DFT results

* Zr10Bi7 in P-31m: DFT (r2SCAN) DOS at EF with SOC 0.60 per eV per atom
* rhombohedral Fe9 Hf1 Zr2 in R3̄m: DFT (r2SCAN) plasma energy ħω_p 3.04 eV, Fermi velocity vF (rms) 3.58 ×10⁵ m/s, electrical resistivity times electron MFP 19.9 ×10⁻¹⁶ Ω m², lowest Drude plasma frequency 2.62 eV, ħω_p (max) 3.23 eV, ρλ product along the best axis 17.6 ×10⁻¹⁶ Ω m²
* tetragonal Mn1 Nb2 Ti1 in I4/mmm: DFT (r2SCAN) (ρλ)_max (worst transport axis) 20.9 ×10⁻¹⁶ Ω m²
* tetragonal Ac1 Al4 Pt1 Si2 in P4/mmm: DFT (r2SCAN) plasma energy ħω_p 4.09 eV, Fermi velocity vF (rms) 6.70 ×10⁵ m/s, electrical resistivity times electron MFP 21.8 ×10⁻¹⁶ Ω m², lowest Drude plasma frequency 2.33 eV, ħω_p (max) 4.73 eV, ρλ product along the best axis 17.1 ×10⁻¹⁶ Ω m²
* rhombohedral Ni2 Sn1 Sr1 in R3̄m: DFT (r2SCAN) principal EFG component Vzz at the Sr site -8.30 ×10²¹ V/m², Sr quadrupolar asymmetry parameter ηQ 0.00, absolute value of eQV_zz/h at the strontium nucleus 61.2 MHz, highest pure quadrupole resonance frequency of strontium 10.2 MHz, principal EFG component Vzz at the Ni site 3.33 ×10²¹ V/m², Ni quadrupolar asymmetry parameter ηQ 0.00
* monoclinic Al1 Li2 O4 Rh1 in C2/m: r2SCAN shifted to the HSE06 gap RI at 589 nm (almost normal to the bc plane) 1.96, nb(589 nm) 2.12, n at 589 nm along the indicatrix axis 7° from the crystallographic c axis 2.18
* trigonal Ga6 N1 Ta10 in P3̄1m: DFT (r2SCAN) ⟨ε2^inter⟩ (800–2500 nm) 34
* monoclinic Ir1 Mg2 Si2 in C2/m: DFT (r2SCAN) avg. Bader charge (Mg) 1.61 e, avg. Bader charge (Ir) -2.52 e, avg. Bader charge (Si) -0.35 e
* monoclinic Ga1 Sn3 Sr2 in Cm: DFT (r2SCAN) ⟨ε2^inter⟩ (800–2500 nm) 24
* Ba4CaCu2Cr4F28 in C2: r2SCAN+U ΔEf -3.27 eV per atom
* ScTi3Co4 in P4/mmm: DFT (r2SCAN) optical absorption per unit volume of a small spherical particle in water between 400 and 700 nm 8.4 μm²/μm³, optical absorption per unit volume of a small spherical particle in water between 700 and 1350 nm 5.6 μm²/μm³
* triclinic C₇H₁₀CuO₁₀ in P1̄: r2SCAN+rVV10 ⟨V_Bader⟩(Cu) 9.6 Å^3, ⟨V_Bader⟩(H) 2.4 Å^3, ⟨V_Bader⟩(C) 7.8 Å^3, ⟨V_Bader⟩(O) 15.2 Å^3